{"compound": "aqueous-phase conversion of [Ru(CH2N5)(H2O)5]⁺ to [Ru(CH2N5)(OH)(H2O)4] with release of H⁺", "system": "ligand, in any protonation state: 5-aminotetrazolate", "method": "r2SCAN-D4/SMD//B3LYP-D4 with no outer waters and a literature proton hydration energy", "remark": "the same calculation in ωB97M-V/SMD missed its lab check; the method's mean absolute error on like measurements is 4.0 log units", "−log₁₀ K_a (T = 25 °C)": 10.1}
{"compound": "the gas-phase ion-pair formation e⁻ + IrCp(OH2) → Ir(OH2)⁺ + Cp⁻ + e⁻", "method": "CCSD(T)//ωB97X-D3(BJ)", "remark": "not checked against measurements; includes a large, rough spin-orbit shift; a ground state's spin is unsure", "thermochemical threshold at 0 K [eV]": 9.10}
{"compound": "NiSi", "space_group": "Pnma", "system": "As-F complex (substitutional As and off-center substitutional F on two Si sites), MnP structure, 96-atom host supercell", "method": "RPBE on rescaled r2SCAN geometries", "remark": "not checked against measurements; may include binding to the vacancy beside F; the interaction reaches far, so further shells and periodic images may matter; only an order of magnitude, with no vibrational entropy", "log10 of the equilibrium association constant K = [XY]/([X][Y]) in dilute solution at 100 °C (pair and free-solute concentrations per host atom)": 4.6, "log10 of the equilibrium association constant K = [XY]/([X][Y]) in dilute solution at 400 °C (pair and free-solute concentrations per host atom)": 2.9}
{"compound": "HfO2(001) (monoclinic, clean surface)", "system": "surface Hf atom (bonded to 6 O, and to F of the adsorbate; 1.1 Å below the adsorbate-free surface's top heavy atom) beside reacted MoF6 (split into F4Mo (on Hf and O) and 2 × F (on Hf)), θ = 0.95 nm⁻²", "method": "PBEsol ΔSCF on r2SCAN+rVV10 geometries", "remark": "its lab check passed, but had no case like this; the surface is metastable, as it has a lower form; its calibration, in a metal, may not carry over; other products may be lower; less sure for a transition metal in a compound", "Hf 4f7/2 core-level binding energy (CLBE, from the surface's pre-adsorption vacuum level, aligned to one measured peak) [eV]": 21.75}
{"compound": "cubic SrTiO3 (Pm-3m) doped with Zr on 12.5% of the Ti sites (2.1×10²¹ cm⁻³)", "system": "periodically repeated neutral dopants, lattice constants fixed at the undoped r2SCAN values, no SOC", "method": "LAK on r2SCAN geometries", "remark": "not checked against measurements; forms that distort the whole host were lower", "number of free charge carriers in the host bands per impurity atom": 0.00}
{"compound": "the gas-phase reaction Ru(cyclo[CHCHCHCHN])(EtCp) + Si(NH2)4 → Ru(cyclo[CHCHCHCHN])(NHSi(NH2)3) + EtCpH", "system": "second reactant: a molecular model of an amino group; surface modeled: silicon nitride; EtCpH: 1-ethylcyclopentadiene", "method": "transition-state theory with Eckart tunneling on PBE0-D3(BJ)//ωB97X-D3(BJ)", "remark": "not checked against measurements; another of the model's groups binds in the highest saddle, which may lie too low", "log10 k at 100 °C (high-pressure limit, k in cm³ molecule⁻¹ s⁻¹)": -40.5, "log10 k at 200 °C (high-pressure limit, k in cm³ molecule⁻¹ s⁻¹)": -35.3, "log10 k at 300 °C (high-pressure limit, k in cm³ molecule⁻¹ s⁻¹)": -31.9, "log10 k at 400 °C (high-pressure limit, k in cm³ molecule⁻¹ s⁻¹)": -29.5}
{"compound": "elementary step CH2* → CH* + H* on RhAl(110) (Al/Rh termination, Al(CH3) precoverage 5.9 nm⁻²)", "system": "cell cross-section 1.01 nm^2", "method": "optB88-vdW//rev-vdW-DF2", "remark": "not checked against measurements; an adsorbed state may be short-lived", "reaction energy at infinite separation of the adsorbed species [eV]": 0.57}
{"compound": "a shorted capacitor of polar (Pca21) Hf0.5Zr0.5O2 (001) between Si-ended CoSi2(001) electrodes", "system": "8 cation planes thick, ordered alloy, fluorite-type CoSi2 strained to fit the film, abrupt single-domain model, polarization counted from cubic fluorite, with 1 O removed for each outermost cation at its top interface", "method": "PBEsol on r2SCAN+rVV10 geometries", "remark": "not checked against measurements; the electrode is strained by up to 5.1%; electrons in the film probably pin an interface's barrier", "ferroelectric modulation of the two-interface mean electron barrier (P↑ minus P↓) [eV]": -0.59}
{"compound": "single adatom of Mo on Al(111) with one quarter of its top-layer sites taken by Mn", "method": "r2SCAN+rVV10", "remark": "not checked against measurements; the adatom is metastable, as it's lower once it enters or rearranges the surface; the adatom is partly embedded, or the surface buckles under it; the added element's arrangement is assumed", "surface exchange barrier [eV]": 0.393}
{"compound": "4H-SiC", "system": "Hg_Si, 4H polytype, charge -1, spin 1/2, on the hexagonal site of Si, about C1 symmetry, nucleus: C with 4 Si at 1.87 to 1.89 Å, 6.41 Å from the atom with the most spin", "method": "r2SCAN on HSE06 geometries", "spin-up minus spin-down electron count in the atom's Voronoi cell [electrons]": 0.055}
{"compound": "monoclinic Ga2O3", "system": "Ca_Ga-v_O, charge 0, spin 1/2, on the O site with 3 Ga at a mean 1.91 Å and the Ga site with 6 O at a mean 2.00 Å, about C1 symmetry, nucleus: O with 3 Ga at 1.85 to 1.97 Å, 3.28 Å from the atom with the most spin", "method": "HSE06", "remark": "this charge is never the stable one", "N_p↑ − N_p↓ in the atom's PAW sphere [electrons]": 0.009}
{"compound": "beta-Si3N4", "space_group": "P63/m", "system": "Hg_Si, charge +1, spin 3/2, about C1 symmetry, nucleus: N with 2 Si at 1.74 Å and 1 Hg at 2.13 Å, with the most spin", "method": "HSE06", "remark": "the ground state is unsure", "N_p↑ − N_p↓ in the atom's PAW sphere [electrons]": 0.537}